DFT results

[HSE06-D3(BJ) on r²SCAN+rVV10 geometries] one O2 molecule on free-standing graphene with a divacancy whose 4 rim atoms are replaced by N, in its physisorption well (remark: the molecule can also react with the sheet): net spin magnetisation = 2 Bohr magnetons
[HSE06] phosphorus on the indium site near the Al2O3/InP(001) interface (In-terminated InP), site 0.4 Å inside InP from interface 1, where the upper (001) face of InP, terminated by cations, meets Al2O3, with 3 O and 2 P nearest neighbours (remark: one site in one model): spin-only total magnetic moment of the supercell, charge state -1 = 1 Bohr magnetons, minimum bond length at the P atom (P–O bond), charge state -1 = 1.666 Å, IAO-based partial atomic charge on P at total charge -1 = 0.56 e, maximum on-site spin moment from Hirshfeld partitioning, on P, charge state -1 = 0.59 Bohr magnetons